Calculated properties

[HSE] wurtzite aluminum nitride (P63mc, No. 186), H interstitial paired with a substitutional Zn impurity at the Al site, charge +1, spin 1/2, about Cs symmetry, nucleus: Zn with 1 H at 1.85 Å, 3 N at 1.89 to 2.04 Å and 2 Al at 2.62 to 2.63 Å, part of the defect, 2.04 Å from the atom with the most spin (remark: the isotropic part lacks core polarization): ⁶⁷Zn principal hyperfine coupling constant (smallest in magnitude) = -64.1 MHz, zinc-67 hyperfine interaction along the principal axis of intermediate coupling strength = -84.5 MHz, ⁶⁷Zn principal hyperfine coupling constant (largest in magnitude) = -100 MHz
[HSE] alpha-Al2O3 (R-3c), Zn on Al's site next to a vacancy of O, charge +2, spin 1/2, about C1 symmetry, nucleus: Zn with 5 O at 1.90 to 2.01 Å, part of the defect, 2.0 Å from the atom with the most spin (remark: the isotropic part lacks core polarization): ⁶⁷Zn principal hyperfine coupling constant (smallest in magnitude) = -87.3 MHz, zinc-67 hyperfine interaction along the principal axis of intermediate coupling strength = -90.9 MHz, ⁶⁷Zn principal hyperfine coupling constant (largest in magnitude) = -147 MHz
[HSE] InGaZnO4 (IGZO) (P2/m, No. 10), Ga vacancy defect paired with a substitutional W impurity at the In site, Ga and Zn ordered in rows, charge -1, spin 1/2, on the In site with 6 O at a mean 2.19 Å, about C1 symmetry, nucleus: Zn with 4 O at 1.96 to 2.01 Å, 3.62 Å from the atom with the most spin (remark: sensitive to the k-mesh; the isotropic part lacks core polarization): ⁶⁷Zn principal hyperfine coupling constant (smallest in magnitude) = 4.82 MHz, zinc-67 hyperfine interaction along the principal axis of intermediate coupling strength = 4.87 MHz, ⁶⁷Zn principal hyperfine coupling constant (largest in magnitude) = 5.69 MHz
[HSE] beta-gallium(III) oxide, substitutional Zn impurity at the Ga site paired with a substitutional In impurity at the Ga site, charge 0, spin 1/2, on the Ga site with 4 O at a mean 1.84 Å and the Ga site with 6 O at a mean 2.00 Å, about Cs symmetry, nucleus: Zn with 4 O at 1.88 to 2.02 Å, part of the defect, 2.02 Å from the atom with the most spin (remark: the isotropic part lacks core polarization): ⁶⁷Zn principal hyperfine coupling constant (smallest in magnitude) = -13.3 MHz, zinc-67 hyperfine interaction along the principal axis of intermediate coupling strength = -22.2 MHz, ⁶⁷Zn principal hyperfine coupling constant (largest in magnitude) = -23.9 MHz
[HSE] wurtzite zinc oxide, substitutional Ir impurity at the Zn site, charge +1, spin 1, about Cs symmetry, nucleus: Zn with 4 O at 1.96 to 1.99 Å, 3.19 Å from the atom with the most spin, mean of 2 alike (remark: the isotropic part lacks core polarization): ⁶⁷Zn principal hyperfine coupling constant (smallest in magnitude) = -1.98 MHz, zinc-67 hyperfine interaction along the principal axis of intermediate coupling strength = -2.12 MHz, ⁶⁷Zn principal hyperfine coupling constant (largest in magnitude) = -3.13 MHz